Simulation summary

r2SCAN + Boltzmann transport with a constant relaxation time predicts that B11 TiAu [P4/nmm] (r2SCAN structure) (remark: this method missed its lab check on Hall coefficients for a constant mean free path; so anisotropic that a polycrystal's value can lie far from the mean) has an ordinary Hall coefficient R<sub>0</sub> at 295 K in a weak field parallel to a (negative for electron-like carriers) of 0.086 ×10⁻¹⁰ m³/C, a low-field ordinary R<sub>H</sub> (295 K, H ∥ c) of 1.49 ×10⁻¹⁰ m³/C and an ordinary Hall coefficient R<sub>0</sub> in the weak-field limit at 295 K, averaged over directions (negative for electron-like carriers) of 0.555 ×10⁻¹⁰ m³/C. LAK + Boltzmann transport with a constant mean free path predicts that C36 TiCr<sub>2</sub> [P6<sub>3</sub>/mmc, No. 194] (crystal structure from r2SCAN) (remark: the same calculation in r2SCAN missed its lab check; the mean Hall coefficient's sign depends on the scattering that is assumed) has an ordinary Hall coefficient R<sub>0</sub> at 295 K in a weak field parallel to a (negative for electron-like carriers) of -2.54 ×10⁻¹⁰ m³/C, a low-field ordinary R<sub>H</sub> (295 K, H ∥ c) of 3.77 ×10⁻¹⁰ m³/C and an ordinary Hall coefficient R<sub>0</sub> in the weak-field limit at 295 K, averaged over directions (negative for electron-like carriers) of -0.435 ×10⁻¹⁰ m³/C.